DFT results

amorphous indium-gallium oxide (2:1 In:Ga), O atom (bonded to 1 In and 2 Ga at 1.88 to 2.11 Å), quenched, defect-free, sample ID 3 | r2SCAN with semicore states (remark: such values missed their lab check; a learned potential made the glass) | quadrupole coupling C_Q of ¹⁷O: 4.54 MHz
amorphous indium-zinc oxide (2:1 In:Zn), O atom (bonded to 3 In and 1 Zn; 2.56 Å from the defect) at an O vacancy with one H 2.7 Å away (charge -1; as H on metal; the missing O was bonded to 3 In and 1 Zn; the metals nearest to the vacant site are In at 1.5 Å, In at 2.1 Å, Zn at 2.2 Å, In at 2.4 Å and In at 3.7 Å) | HSE06 on r2SCAN geometries (remark: such values missed their lab check; a learned potential made the glass; it may ionize in a larger cell; metals trap two of the electrons, and in HSE06 such forms are almost never as stable as charge +1) | quadrupole coupling C_Q of ¹⁷O: 3.25 MHz
amorphous Ga-Zn oxide (Ga:Zn = 2:1), O atom (bonded to 2 Ga and 2 Zn; 2.20 Å from the defect) at an O vacancy with one H 3.4 Å away (charge +1; as H on metal; the missing O was bonded to 2 Ga and 1 Zn; the metals nearest to the vacant site are Ga at 1.7 Å, Ga at 2.0 Å, Zn at 2.1 Å, Ga at 3.3 Å and Zn at 3.4 Å) | DFT (r2SCAN) (remark: such values missed their lab check; a learned potential made the glass) | quadrupole coupling C_Q of ¹⁷O: 2.59 MHz | field-gradient asymmetry η: 0.39
amorphous indium-gallium oxide (1:5 In:Ga), O atom (bonded to 3 Ga at 1.86 to 1.93 Å), quenched, defect-free, sample ID 3 | r2SCAN with semicore states (remark: such values missed their lab check; a learned potential made the glass) | quadrupole coupling C_Q of ¹⁷O: 6.22 MHz
amorphous mixed oxide of indium, gallium and zinc in the atomic proportions 5:1:3, O atom (bonded to 3 In; to 4 In without the defect; 3.01 Å from the defect) at an O vacancy (charge +2; the missing O was bonded to 2 In and 2 Zn; nearest metals Zn at 2.4 Å, In at 2.6 Å, Zn at 2.6 Å, In at 2.7 Å and In at 3.3 Å) | DFT (r2SCAN) (remark: such values missed their lab check; a learned potential made the glass; includes a lasting rearrangement of the glass) | quadrupole coupling C_Q of ¹⁷O: 4.88 MHz | field-gradient asymmetry η: 0.37
amorphous mixed oxide of indium, gallium and zinc in the atomic proportions 1:1:2, O atom (bonded to 1 Ga and 3 Zn; 2.71 Å from the defect) at an O vacancy with one H 3.4 Å away (charge -1; as H on metal; the missing O was bonded to 1 Ga and 3 Zn; the metals nearest to the vacant site are Zn at 1.5 Å, Ga at 1.6 Å, Zn at 2.8 Å, Zn at 3.3 Å and Zn at 3.4 Å) | HSE06 on r2SCAN geometries (remark: such values missed their lab check; a learned potential made the glass; metals trap two of the electrons, and in HSE06 such forms are almost never as stable as charge +1) | quadrupole coupling C_Q of ¹⁷O: 2.36 MHz
amorphous indium-gallium oxide (3:1 In:Ga), O atom (bonded to 4 In at 2.10 to 2.21 Å), quenched, defect-free, sample ID 8 | LAK on r2SCAN geometries (remark: such values missed their lab check; a learned potential made the glass) | quadrupole coupling C_Q of ¹⁷O: 2.54 MHz
amorphous mixed oxide of indium, gallium and zinc in the atomic proportions 2:1:3, O atom (bonded to 4 In; 3.20 Å from the defect) at an O vacancy (charge +2; the missing O was bonded to 3 In and 1 Zn; nearest metals Zn at 2.1 Å, In at 2.2 Å, In at 2.4 Å, In at 2.6 Å and In at 3.5 Å) | LAK on r2SCAN geometries (remark: such values missed their lab check; a learned potential made the glass; includes a lasting rearrangement of the glass) | quadrupole coupling C_Q of ¹⁷O: -2.31 MHz
amorphous Ga-Zn oxide (Ga:Zn = 1:1), O atom (bonded to 2 Ga and 1 Zn; 3.10 Å from the defect) at an O vacancy (charge 0; the missing O was bonded to 2 Ga and 1 Zn; nearest metals Ga at 1.7 Å, Zn at 1.9 Å, Ga at 2.9 Å, Ga at 3.0 Å and Ga at 3.6 Å) | HSE06 on r2SCAN geometries (remark: such values missed their lab check; a learned potential made the glass; includes a lasting rearrangement of the glass) | quadrupole coupling C_Q of ¹⁷O: 5.81 MHz
non-crystalline Ga2O3, O atom (bonded to 2 Ga; to 3 Ga without the defect; 3.68 Å from the defect) at an O vacancy (charge 0; the missing O was bonded to 3 Ga; nearest metals Ga at 1.4 Å, Ga at 1.5 Å, Ga at 2.3 Å, Ga at 3.3 Å and Ga at 3.3 Å) | LAK on r2SCAN geometries (remark: such values missed their lab check; a learned potential made the glass) | quadrupole coupling C_Q of ¹⁷O: -4.59 MHz
amorphous indium-gallium oxide (1:2 In:Ga), O atom (bonded to 1 In and 2 Ga at 1.94 to 2.19 Å), quenched, defect-free, sample ID 3 | LAK on r2SCAN geometries (remark: such values missed their lab check; a learned potential made the glass) | quadrupole coupling C_Q of ¹⁷O: 2.85 MHz
non-crystalline In2O3, O atom (bonded to 4 In at 2.14 to 2.24 Å), quenched, defect-free, sample ID 7 | r2SCAN with semicore states (remark: such values missed their lab check; a learned potential made the glass; the sign means little, as η is near 1) | quadrupole coupling C_Q of ¹⁷O: -1.63 MHz
amorphous mixed oxide of indium, gallium and zinc in the atomic proportions 3:2:1, O atom (bonded to 2 In and 2 Ga; 2.93 Å from the defect) at interstitial H (charge -1; as H on metal; nearest metals Ga at 1.5 Å, In at 2.3 Å, Ga at 3.4 Å, Ga at 3.7 Å and Zn at 3.8 Å) | HSE06 on r2SCAN geometries (remark: such values missed their lab check; a learned potential made the glass; usually not the lowest form at this charge; includes a lasting rearrangement of the glass) | quadrupole coupling C_Q of ¹⁷O: 3.10 MHz
a-InGaZnO4 at a low density of 4.75 g/cm³, O atom (bonded to 2 In and 1 Zn; to 2 In, 1 Ga and 1 Zn without the defect; 2.49 Å from the defect) at an O vacancy (charge +2; the missing O was bonded to 1 In and 3 Zn; nearest metals Zn at 2.0 Å, Zn at 2.5 Å, In at 2.5 Å, Zn at 2.9 Å and Zn at 3.2 Å) | HSE06 on r2SCAN geometries (remark: such values missed their lab check; a learned potential made the glass) | quadrupole coupling C_Q of ¹⁷O: 5.72 MHz
amorphous mixed oxide of indium, gallium and zinc in the atomic proportions 1:3:6, O atom (bonded to 1 Ga and 2 Zn; 3.12 Å from the defect) (the lower in coupling of 2 such) at interstitial H (charge -1; as H on metal; nearest metals Zn at 1.7 Å, Zn at 1.7 Å, Zn at 3.1 Å, Zn at 3.1 Å and Zn at 3.3 Å) | LAK on r2SCAN geometries (remark: such values missed their lab check; a learned potential made the glass; usually not the lowest form at this charge) | quadrupole coupling C_Q of ¹⁷O: 3.56 MHz
amorphous In-Ga-Zn oxide (In:Ga:Zn = 1:1:4), O atom (bonded to 2 In and 2 Zn; 3.58 Å from the defect) at an O vacancy (charge +2; the missing O was bonded to 2 In and 2 Zn; nearest metals Zn at 2.2 Å, Zn at 2.2 Å, Ga at 2.7 Å, In at 2.8 Å and In at 2.9 Å) | DFT (r2SCAN) (remark: such values missed their lab check; a learned potential made the glass) | quadrupole coupling C_Q of ¹⁷O: 1.78 MHz | field-gradient asymmetry η: 0.32